[r2SCAN+rVV10] MgPuI6 [P-31m, trigonal]: electron mass parallel to the c-axis = 35 m_e
[r2SCAN+U] CaNiPtO4 [Imma, orthorhombic]: me*[010] = 0.84 m_e, electron effective mass along the a axis = 1.4 m_e, electron mass parallel to the c-axis = 3.5 m_e
[DFT (r2SCAN)] KHgRu2O8 [P-1, triclinic]: effective electron mass at 24° to the [1−11] direction = 1.7 m_e, electron m* at 17° relative to the c axis = 4.7 m_e
[r2SCAN+rVV10] C7H5ClO3 [P21/c]: electron effective mass along a direction 16° from [100] = 5.2 m_e, me*[010] = 5.4 m_e, electron m* at 16° relative to the a–b plane normal = 7.4 m_e
[r2SCAN+U] Mg3Co3(AsO4)4 [P2_1/c, monoclinic]: me*[010] = 2.0 m_e, electron effective mass m* along a direction tilted 2° from the reciprocal axis a* = 2.2 m_e, electron m* at 2° relative to the c axis = 3.1 m_e
[r2SCAN+rVV10] RbCeAlS4 [P2_1/m, monoclinic]: electron effective mass along the a axis = 20 m_e, me*[010] = 38 m_e
[r2SCAN+U] Sr5Cr3O12F [P2_1, monoclinic]: electron effective mass along a direction 20° from [100] = 6.8 m_e, electron m* at 20° relative to the a–b plane normal = 7.8 m_e, me*[010] = 9.6 m_e
[r2SCAN+rVV10] CsNaPtAs2 [Cmcm, orthorhombic]: electron effective mass along the a axis = 0.41 m_e, electron mass parallel to the c-axis = 2.1 m_e, me*[010] = 5.1 m_e
[r2SCAN+rVV10] Rb4Br3F [P2/c, monoclinic]: electron effective mass perpendicular to the bc plane = 0.40 m_e, me*[010] = 0.41 m_e, electron mass parallel to the c-axis = 0.41 m_e
[DFT (r2SCAN)] MgZn2Se3 [Cc, monoclinic]: electron m* at 13° relative to the a–b plane normal = 0.16 m_e, electron effective mass along a direction 13° from [100] = 0.17 m_e, me*[010] = 0.17 m_e
[r2SCAN+rVV10] K3Pr2AcS6 [C2/m]: me*[010] = 0.53 m_e, electron effective mass m* along a direction tilted 9° from the reciprocal axis a* = 0.56 m_e, electron m* at 9° relative to the c axis = 0.71 m_e
[DFT (r2SCAN)] Ca2(O2)F2 [C2/m]: me*[010] = 0.40 m_e, electron m* at 13° relative to the c axis = 2.7 m_e, electron effective mass m* along a direction tilted 13° from the reciprocal axis a* = 7.3 m_e
[r2SCAN+rVV10] CsLiPbCl6 [P312, trigonal]: effective mass of conduction electrons within the a–b plane = 2.1 m_e, electron mass parallel to the c-axis = 2.0 m_e
[DFT (r2SCAN)] sodium perchlorate (NaClO4) [Pnma, orthorhombic]: me*[010] = 0.55 m_e, electron mass parallel to the c-axis = 0.62 m_e, electron effective mass along the a axis = 0.66 m_e
[r2SCAN+U] CsRbFeF6 [I-4m2, tetragonal]: effective mass of conduction electrons within the a–b plane = 5.2 m_e, electron mass parallel to the c-axis = 4.0 m_e
[DFT (r2SCAN)] RaSr(O2)2 [C2/m, monoclinic]: effective electron mass at 21° to the [10−1] direction = 0.40 m_e, electron m* at 21° relative to the a–b plane normal = 0.72 m_e, me*[010] = 17 m_e
[DFT (r2SCAN)] Gd2OSe2 [Pnma]: me*[010] = 0.32 m_e, electron mass parallel to the c-axis = 0.86 m_e
[DFT (r2SCAN)] MgCr2V2S8 [Imm2, orthorhombic]: electron effective mass along the a axis = 2.3 m_e, electron mass parallel to the c-axis = 3.1 m_e, me*[010] = 8.9 m_e
[DFT (r2SCAN)] Sr2GaSbS5 [Cmc21]: electron effective mass along the a axis = 0.18 m_e, electron mass parallel to the c-axis = 0.66 m_e, me*[010] = 1.8 m_e
[r2SCAN+rVV10] KGaI4 [P2_1/c, monoclinic]: electron m* at 7° relative to the c axis = 0.66 m_e, me*[010] = 4.2 m_e, electron effective mass m* along a direction tilted 7° from the reciprocal axis a* = 6.3 m_e
[r2SCAN+rVV10] Cd3(CO3)(SeO3)(OH)2 [Pnma, orthorhombic]: electron mass parallel to the c-axis = 0.70 m_e, me*[010] = 0.72 m_e, electron effective mass along the a axis = 1.7 m_e
[r2SCAN+rVV10] Ba4PoSe3 [Pmmm, orthorhombic]: me*[010] = 0.39 m_e, electron effective mass along the a axis = 0.45 m_e, electron mass parallel to the c-axis = 0.46 m_e
[r2SCAN+rVV10] Na3Ca2TaSe6 [C2/m]: electron effective mass along a direction 4° from [100] = 0.87 m_e, me*[010] = 0.99 m_e, electron m* at 4° relative to the a–b plane normal = 1.2 m_e
[r2SCAN+rVV10] CsAgTiCl6 [P312]: effective mass of conduction electrons within the a–b plane = 6.4 m_e, electron mass parallel to the c-axis = 32 m_e